crystal; system; functional; Ge-F distance at the transition state (a bond that the reaction forms) [Å]; Ge-H distance at the transition state (a bond that the reaction forms) [Å]; fluorine–hydrogen separation in the transition state for the bond that breaks [Å]; scissile Ge–Ge bond length in the transition-state geometry [Å]; lower bound on the imaginary frequency of the transition state [cm⁻¹]
Ge(100)-(2×1):Br with one Br per dimer atom; etch step (*Ge)2(*GeBr)GeBr + HF(g) → (*Ge)2GeBrF + *GeHBr (HF breaking the Ge-Ge dimer bond), 1.28 nm² cell; r²SCAN+rVV10; 2.00; 1.84; 1.09; 3.28; 455